## RhIrP2Te2 [P21], temperature: 300
Boltzmann equation in PET-MAD, on a structure that the potential relaxed and DFT didn't results
ratio of coherences' conductivity κC to total lattice thermal conductivity at 300 K (Boltzmann equation, machine-learned force field): 0.16 %
proportion of heat-carrying phonon scattering due to 4-phonon interactions at 300 K (Peierls-Boltzmann equation, machine-learning force field): 2.8 %
cutoff MFP giving half of the total lattice thermal conductivity at 300 K by the BTE with a machine-learned force field: 125.9 nm
BTE-calculated a-axis lattice thermal conductivity κL at T = 300 K using a machine learning potential (MLP): 22.07 W m-1 K-1
lattice thermal conductivity along the b axis at 300 K from the Boltzmann transport equation with a machine-learning potential: 26.97 W m-1 K-1
lattice thermal conductivity along the c axis at 300 K (BTE, MLIP): 24.65 W m-1 K-1

## Ti2NbTe6 [P-31m]
rev-vdW-DF2 results
mean atomic volume: 26.4 Å³ per atom

## Ag2Ti2VO6(PO4) [C2]
r2SCAN+rVV10 results
mean atomic volume: 11.9 Å³ per atom

## Hf3O [R-3c]
r2SCAN meta-GGA results
D_calc: 13.36 g/cm3
signed distance to the hull of all other phases (positive above): 6 meV atom⁻¹
atomisation energy per atom: 6.94 eV per atom
electronic DOS g(EF): 0.25 per eV per atom

## ScTa2S6 [C2/m]
r2SCAN+rVV10 results
B0: 41 GPa

## CaRuSi3 [I4mm]
r2SCAN meta-GGA results
D_calc: 4.37 g/cm3
atomisation energy per atom: 4.97 eV per atom
electronic DOS g(EF): 0.386 per eV per atom

## post-perovskite CaPtO3, temperature: 300
Boltzmann equation in r2SCAN results
average lattice thermal conductivity at 300 K (r2SCAN): 26.9 W m-1 K-1
lowest directional κL at 300 K (r2SCAN, phonon BTE): 12.21 W m-1 K-1
κL,max/κL,min at 300 K (r2SCAN, BTE): 3.81
average phonon linewidth-to-frequency ratio at 300 K from the Boltzmann transport equation with r2SCAN: 0.72 %
wave-like tunneling fraction of the lattice thermal conductivity at 300 K from the Boltzmann transport equation with r2SCAN: 0.72 %

## Be5CO5 [Cm]
DD-r2SCANH results
minimum direct energy gap less the fundamental gap with the dielectric-dependent hybrid DD-r²SCANH: 0.00 eV

## Mg2VCO2 [I4/mmm]
r2SCAN meta-GGA results
G: 156 GPa
elastic modulus: 371 GPa

## Ta3C2S [R3m], (0001) surface
r2SCAN meta-GGA results
surface energy σ: 0.90 J/m2

## Sc2Os3Si [P6_3/mmc]
r2SCAN meta-GGA results
mean atomic volume: 16.0 Å³ per atom

## Mg2AuAlO4 [P2/m]
r2SCAN+rVV10 results
mean atomic volume: 10.3 Å³ per atom

## Co7Ge [Fm-3m]
r2SCAN meta-GGA results
net magnetization: 1.48 μB per atom

## BiScO4 [Cmmm]
r2SCAN meta-GGA results
net magnetization: 0.00 μB per atom

## RbKCa2W2Re2O16 [P2]
r2SCAN meta-GGA results
D_calc: 5.59 g/cm3
signed distance to the hull of all other phases (positive above): 29 meV atom⁻¹
atomisation energy per atom: 5.86 eV per atom

## Pd2Cu3 [I4/mmm]
r2SCAN meta-GGA results
r2SCAN electron-phonon resistivity at 300 K in the lowest-resistivity direction: 2.23 μΩ-cm
resistivity anisotropy ρ_max/ρ_min (r2SCAN): 1.05
phonon contribution to the resistivity at 77 K (Ziman formula, r2SCAN meta-GGA): 0.40 μΩ-cm
phonon-limited (1/ρ)(dρ/dT) at T = 300 K from r2SCAN: 0.357 % per K
electron transport lifetime τtr at 300 K (Drude model, r2SCAN): 54.8 fs
r2SCAN plasma frequency: 6.22 eV

## Rb3Mo2N5 [R-3c]
HSE06 hybrid DFT results
enthalpy of formation: -0.39 eV per atom

## CdAs2 [I4_122], temperature: 900, bands: hse06
Boltzmann transport with scattering in proportion to the density of states (r2SCAN's bands fitted to HSE06's, with spin-orbit coupling) results
thermopower of the undoped material at 900 K with DOS-proportional scattering: -517 μV/K

## GeSiO4 [I-4]
HSE06 hybrid DFT results
calculated VBM–CBM gap: 6.79 eV

## NaLaSnTe3 [Imm2]
HSE06 hybrid DFT results
calculated Eg (direct): 1.61 eV

## GaGe2 [I4_1/amd], start: PBEsol
G0W0@PBEsol results
G0W0/PBEsol hot-electron lifetime at 2 eV: 15.5 fs
electron IMFP at 2 eV from PBEsol-based G0W0: 10.7 nm
G0W0/PBEsol hot-hole lifetime at 2 eV: 3.1 fs
hole IMFP at 2 eV from PBEsol-based G0W0: 1.8 nm
electron IMFP at 5 eV from PBEsol-based G0W0: 2.0 nm

## Na4SrPd [Cmcm]
r2SCAN, for the best-conducting or the mean polarisation results
Epl of the lowest plasmon mode (best-conducting or average polarization): 6.56 eV

## ThB2N [R-3m]
DFT (PBEsol) results
net magnetization: 0.00 μB per atom

## MgHfSb2O8 [Immm]
r2SCAN meta-GGA results
B0: 188 GPa